Simulation summary

diamond cubic Si (Fd-3m), Al on Si's site next to B on Si's site, charge -1, spin 1/2, about C3v symmetry, nucleus: Si with 4 Si at 2.36 to 2.40 Å, 3.61 Å from the atom with the most spin, mean of 3 alike by DD-PBE0 on HSE06 geometries (remark: probably depends on the cell's size) → Voronoi spin population of the atom 0.039 electrons
4H-carborundum, O<sub>i</sub> center, 4H polytype, charge -1, spin 1/2, about Cs symmetry, nucleus: Si with 1 O at 1.63 Å and 3 C at 1.86 to 1.88 Å, with the most spin by HSE06 (remark: this charge is never the stable one; probably depends on the cell's size) → Voronoi spin population of the atom 0.192 electrons, s contribution to the site's PAW-sphere spin magnetisation 0.013 electrons, p-projected spin magnetization within the atom's PAW sphere 0.050 electrons, integrated d spin density inside the atomic PAW sphere 0.021 electrons
monoclinic hafnium(IV) oxide (P2<sub>1</sub>/c), Ta<sub>i</sub> center, charge -2, spin 1/2, about C1 symmetry, nucleus: Hf with 7 O at 2.09 to 2.26 Å, 2.86 Å from the atom with the most spin by HSE06 (remark: this charge is never the stable one) → Voronoi spin population of the atom 0.069 electrons, p-projected spin magnetization within the atom's PAW sphere 0.001 electrons, integrated d spin density inside the atomic PAW sphere 0.064 electrons